compound, symmetry, case, functional, remark, result
amorphous oxide of In and Zn in the atomic ratio 1:2, -, "O atom (bonded to 3 In; 3.13 Å from the defect) at an O vacancy (charge +2; the missing O was bonded to 2 In and 2 Zn; nearest metals Zn at 2.2 Å, Zn at 2.7 Å, In at 2.8 Å, In at 3.0 Å and Zn at 3.1 Å)", r2SCAN meta-GGA, such values missed their lab check; a learned potential made the glass, nuclear quadrupole coupling constant C_Q of ¹⁷O 4.60 MHz; EFG asymmetry parameter η 0.62
purple gold (AuAl2), Fm-3m, "Cu diffusing by the vacancy mechanism, on the Al sublattice, in a pair with one Al vacancy", RPBE on r2SCAN geometries, not checked against measurements, "vacancy–solute binding energy, positive for attraction 0.05 eV"
single-layer TiOBr2 with the NbOI2-type structure, -, "nonpolar reference, at the polar phase's lattice", r2SCAN+rVV10, not checked against measurements, E_tot − E_tot(polar) 184.17 meV per 8-atom cell
Fe6/Co(0001), -, energetically preferred flat adsorption geometry, RPBE, -, "minimum Fe-Fe interatomic distance in the cluster 2.49 Å; shortest distance to a surface Co atom 2.33 Å; total Bader charge of the cluster 0.79 e; net spin magnetisation of the cluster by Hirshfeld partitioning 18.9 Bohr magnetons; E_adh, frozen free-cluster reference (positive = bound) 12.36 eV"
zircon-type ZrSiO4, -, "pair made of a N atom occupying an O lattice site and a F atom occupying an O lattice site, charge -1, spin 1/2, about Cs symmetry, nucleus: Zr with 7 O at 2.15 to 2.32 Å and 1 F at 2.26 Å, with the most spin", DD-PBE0 on HSE06 geometries, "hardly checked against measurements for such a metal; this charge is never the stable one; the orbital term is left out, and may be large; the isotropic part lacks core polarization", "b(⁹¹Zr) (axial hf coupling, A∥ = a + 2b) 27.8 MHz"
TS of the protolysis Ti(NH2)2Br2(g) + NH3(g) → Ti(NH2)3Br(g) + HBr(g), -, along the singlet reaction coordinate, ωB97X-D3(BJ), -, unsigned imaginary frequency ν_i 150 cm-1; q_Hirshfeld (first reactant fragment) -0.06 e
HfO2, Pca21, interstitial Mn, r2SCAN meta-GGA, this charge state isn't settled, "Q_Bader(Mn), q = +5 1.91 e; Q_Bader(Mn), q = +1 0.95 e; Q_Bader(Mn), q = 0 0.65 e"
a-InGaZnO4 obtained at a quenching rate of 3 K ps⁻¹, -, "O atom (bonded to 2 In and 1 Zn at 1.96 to 2.16 Å), quenched structure 6, no defects", HSE06 on r2SCAN geometries, such values missed their lab check; a learned potential made the glass, nuclear quadrupole coupling constant C_Q of ¹⁷O 5.47 MHz
Nb(110) + 9.8 O/nm² (adsorbed on the bare surface), -, "periodic surface cell, 0.92 nm² in area", RPBE//r2SCAN+rVV10, r2SCAN+rVV10 missed its lab check on level shifts, vacuum level relative to the Fermi level 4.42 eV; shift in work function (ΔΦ) caused by the surface modification 0.04 eV
Mo, Im-3m, "Ag-O pair (Ag on Mo's site and interstitial O), 108-site supercell, 2.11 Å apart, sharing no host neighbours, O beside 5 Mo", PBEsol on rescaled r2SCAN geometries, "not checked against measurements; the interaction reaches far, so further shells and periodic images may matter", binding energy E_b (positive values indicate an attractive interaction) 0.121 eV
the reaction Al(CH3)3* → Al(CH3)2* + CH3* on Al/Sc-terminated Al3Sc(111) precovered with 8.6 CH3 per nm², -, 1.16 nm² cell, harmonic transition-state theory on rev-vdW-DF2, "this method missed its lab check on clean surfaces' barriers; the barrier may be too high, as the path starts above the reactants' lowest state", "log₁₀ of the forward rate constant k_f (s⁻¹) at 200 °C -10.4; log₁₀ of the forward rate constant k_f (s⁻¹) at 300 °C -6.7; log₁₀ of the forward rate constant k_f (s⁻¹) at 400 °C -4.1; log₁₀(k_−1/s⁻¹), reverse step, per site with θ = 1 for each reacting adsorbate, T = 300 °C 5.2; common logarithm of the reaction probability per surface collision from the gas phase at 300 °C, layer blocking not included -18.8"
monoclinic HfO2(010) between Mo(110) electrodes with 5.6 more O per nm², -, added Al atom (bonded to 5 O at 1.79 to 2.06 Å; 3.3 Å into the monoclinic HfO2(010) from the electrode's outer plane) at Al on Hf's site (3.3 Å into the monoclinic HfO2(010) from the electrode's outer plane) in a stack, PBEsol ΔSCF on r2SCAN geometries, atoms' shifts narrowly missed their lab check; one small model of the interface; atoms move off their sites; the oxide's binding energies are probably too high, "Al 2p BE (vs. E_F, calibrated to one measured line) 74.74 eV"
β-silicon nitride, -, "Re atom occupying a Si lattice site, charge +2, spin 1/2, about Cs symmetry, nucleus: Si with 4 N at 1.70 to 1.78 Å, 3.03 Å from the atom with the most spin, mean of 2 alike", HSE06 hybrid DFT, -, spin density integrated over the atom's Voronoi cell 0.010 electrons; l = 0 projected spin population in the atom's PAW sphere 0.003 electrons; p contribution to the site's PAW-sphere spin magnetisation 0.007 electrons; d-orbital spin population in the atom's PAW sphere 0.001 electrons
clean Cu2O(111) surface, -, "N atom (bonded to 2 C and Si, and to Cu of the surface) of intact adsorbed SiMe2(NMe2)2, areal coverage of 0.81 per square nanometer", PBEsol ΔSCF on r2SCAN+rVV10 geometries, "its lab check passed, but had no case like this; another termination may be more stable; the surface is metastable, as it has a lower form", "N 1s BE (vs. E_vac of the adsorbate-free surface, one-point calibration to experiment) 405.05 eV"
"a single Y adatom on bare tetragonal W2N(001), of the β-Mo2N type", -, -, RPBE, "the same calculation in r2SCAN+rVV10 missed its lab check on barriers; the surface is metastable, as it has a lower form", E_a for hopping along the fast-diffusion direction 0.714 eV
an extra Ti atom in amorphous SiOₓ with x = 1.5, -, "charge +3, Fermi level at mid-gap, mean over cells' lowest sites", r2SCAN+rVV10 on r2SCAN geometries, not checked against measurements; the glass is a bond-switching model; the glass settled further in some cells, formation energy in the Ti-rich limit (bulk Ti reference) 5.39 eV; solution energy with a gas-phase Ti atom as reference 0.51 eV
h-BN, P63/mmc, "C on B's site next to C on N's site, at the measured lattice, charge -1, spin 1/2, about C2v symmetry", r2SCAN on HSE06 geometries, -, net unpaired spin on all boron atoms combined 0.53 electrons; net unpaired spin on all carbon atoms combined 0.42 electrons; net unpaired spin on all nitrogen atoms combined 0.05 electrons
gallium(III) nitride (GaN), -, "Ag atom occupying a Ga lattice site, charge state -1, total spin 1/2, approximate point group C3v", r2SCAN on HSE06 geometries, -, net unpaired spin on all silver atoms combined 0.30 electrons; net unpaired spin on all gallium atoms combined 0.00 electrons; net unpaired spin on all nitrogen atoms combined 0.70 electrons
α-aluminum oxide, R-3c, "interstitial Ni, total magnetic moment 0 μB for q = 0 and 1 μB for q = -1", HISS, one charge is never the lowest (negative U); this method missed its lab check, E(1−/0) - E_VBM 8.95 eV; E_CBM - E(1−/0) 0.49 eV
MeCp-precovered Ru(0001) (1.9 ligands/nm²) with adsorbed C2H5, -, slab area 1.59 × 10⁻¹⁴ cm² per cell, rev-vdW-DF2, -, net atoms-in-molecules (AIM) charge of the adsorbate -0.33 e; adsorbate-induced work function change -0.15 eV; highest harmonic vibrational frequency of the adsorbate 3017 cm-1
Ir(111) (clean surface), -, "ordered monolayer of the carboxylic acid C13H23F3O2 (R-COOH → RCOO* + ½ H2, R = 12,12,12-trifluorododecyl)", BEEF-vdW on rev-vdW-DF2 geometries, "not checked against measurements; a thicker slab probably binds a little more strongly; a small difference, which magnifies errors", ΔE_rxn per additional molecule for a coverage change from 3.14 to 3.93 nm⁻² (exothermic if negative) -1.2 eV; ΔE_rxn per additional molecule for a coverage change from 3.93 to 4.49 nm⁻² (exothermic if negative) -0.6 eV
Rh(111) + 4.0 Br/nm² (adsorbed on the bare surface), -, "reaction 1/2 Br2(g) → Br(surface), periodic surface cell, 0.75 nm² in area", RPBE//r2SCAN+rVV10, r2SCAN+rVV10 missed its lab check; r2SCAN+rVV10's magnetism here may be an artefact, "avg. reaction energy, zero to current coverage -1.55 eV; mean reaction energy between 1.3 nm⁻² and this coverage -1.53 eV"
amorphous phase of SnO2, -, "reaction Sn-O + HBr → Sn-Br + H-O of one molecule with one Sn-O bond, arithmetic mean across 3 typical bonds", rev-vdW-DF2 on r2SCAN+rVV10 geometries, the same calculation in r2SCAN+rVV10 missed its lab check on reaction energies; a learned potential made the glass; the search is unsure in glasses with a metal; many such bonds gave no path; at some sites it includes a lasting rearrangement of the glass, "energy change on reaction, starting from the free gas and the gas-free glass (negative when favoured) 2.60 eV"
(3OH + H2O)/AlN(0001) with one adsorbate on each top-layer Al, -, "Si atom (in ClH2Si; bonded to 2 H and Cl, and to O of the surface) of reacted SiH2Cl2 (split into ClH2Si (on O) and Cl (with no bond to the surface)), areal coverage of 1.00 per square nanometer", PBEsol ΔSCF on r2SCAN+rVV10 geometries, "not checked against measurements; the slab has an unscreened polarization field; the surface is metastable, as it has a lower form; other products may be lower", chemical shift of the silicon 2p3/2 binding energy relative to Si with 2 H and 2 Cl neighbours in SiH2Cl2 vapour -2.48 eV
a-In–Ga–Zn–O with cation ratio In:Ga:Zn = 3:1:2, -, "H atom (neighbours In at 1.70 Å (which has 4 O), Zn at 1.81 Å (5 O), In at 2.41 Å (4 O); nearest O at 2.17 and 2.50 Å) at an O vacancy with one H 2.3 Å away (charge -1; as H on metal; the missing O was bonded to 3 In and 1 Ga; the metals nearest to the vacant site are Ga at 1.8 Å, In at 2.1 Å, In at 2.3 Å, In at 2.7 Å and Zn at 3.0 Å)", HSE06 on r2SCAN geometries, "such values missed their lab check, which had only other elements; a learned potential made the glass; the structure isn't a minimum in HSE06; it may ionize in a larger cell; metals trap two of the electrons, and in HSE06 such forms are almost never as stable as charge +1", nuclear quadrupole coupling constant C_Q of ²H 0.085 MHz; EFG asymmetry parameter η 0.29
(111)-oriented germanium in which every top surface atom carries one H atom, -, "etch step (*Ge)GeF3 + HF(g) + HF(g) → *GeH + GeF4(g) + HF(g) (HF breaking the last Ge-Ge back bond, with a second HF as the proton's relay; once the site has reacted with 2 HF), simulation box with 1.25 nm² in-plane area", RPBE//r2SCAN+rVV10, r2SCAN+rVV10 missed its lab check on barriers; other bonds change too, activation energy from the adsorbed state 2.44 eV; E_TS (relative to separated reactants) 2.13 eV
homogeneous gas-phase protolytic reaction between NbHF4 and H2 producing NbH2F3 and HF, -, -, r2SCAN-D4//ωB97X-D3(BJ), the same calculation in ωB97M-V missed its lab check on activation energies; the saddle lies below the separated products, activation enthalpy ΔH‡ at 298 K for the singlet pathway from isolated reactants 139.9 kJ mol⁻¹
gaseous Ta(iPr-amd)(C5Me5)(NtBu), -, "derived from the crystal (space group P212121, 4 formula units per primitive cell)", r2SCAN on an unrelaxed geometry taken from a crystal, -, relative energy of the S = 3/2 state with respect to the S = 1/2 state 364 kJ mol⁻¹
interstitial H near the interface of amorphous La2O3 on amorphous HfO2, -, "6.3 Å into the amorphous La2O3 from interface 2, bonded to 1 O at charge +1, bonded to 4 La at charge -1, Fermi level at the VBM of amorphous La2O3, against H2 molecules", HISS, "one site in one model; the H stays a proton, with its electrons on the stack's own atoms; not checked against measurements", "ΔE_f, charge state 0 0.69 eV"
cubic diamond (carbon), -, "Hf on a lattice site, charge -1, spin 1/2, about D2d symmetry, nucleus: Hf with 12 C at 1.92 to 2.60 Å, part of the defect and with the most spin", HSE06 hybrid DFT, "hardly checked against measurements for such a metal; the orbital term is left out, and may be large; the isotropic part lacks core polarization", ¹⁷⁷Hf principal hyperfine coupling constant (smallest in magnitude) -7.40 MHz; ¹⁷⁷Hf principal hyperfine coupling constant (middle by magnitude) -7.40 MHz; ¹⁷⁷Hf A-tensor eigenvalue of largest magnitude -34.7 MHz
"near-interface Ge vacancy, SiO2 on relaxed (001) Si0.25Ge0.75", -, "4.7 Å into Si0.25Ge0.75 from interface no. 2, site having 3 Ge and 1 Si atoms as bonding partners", HISS, one site in one model; includes a wider rearrangement of the stack; not converged with the cell's size; a broken-symmetry spin state; the same calculation in HSE06 missed its lab check, "E(-1/-2) − E_V, with E_V of Si0.25Ge0.75 0.80 eV"
Pd(111) (clean surface), -, "ordered monolayer of the phosphonic acid C12H27O3P (R-PO(OH)2 → RPO3H* + ½ H2, R = dodecyl), 3.81 molecules/nm², 1 per cell", r2SCAN+rVV10 on rev-vdW-DF2 geometries, this kind of calculation missed its lab check; r2SCAN+rVV10's magnetism here may be an artefact; such changes were mostly too negative, work function shift relative to the uncoated surface -1.09 eV